Simulation summary

Pd2 Se1 (space group Pnma) by r²SCAN → net magnetization 0.00 μB/atom
B4 Co1 Fe2 Mn1 (space group Pm) by r²SCAN → net magnetization 0.00 μB/atom
Cl2 Cs2 I4 Te1 (space group C2/m) by r²SCAN → net magnetization 0.00 μB/atom
wolframite-type ScNbO4 (space group P2/c) by r²SCAN → net magnetization 0.00 μB/atom
BaCaSn4 (space group R-3m) by r²SCAN → net magnetization 0.00 μB/atom
NaFe4N4 (space group R-3m) by r²SCAN → net magnetization 0.00 μB/atom
O9 Ti4 Tl2 (space group C2/m) by r2SCAN+rVV10 → net magnetization 0.00 μB/atom
C1 Mn1 Ti3 Zn2 (space group Fd3̄m) by r²SCAN → net magnetization 0.31 μB/atom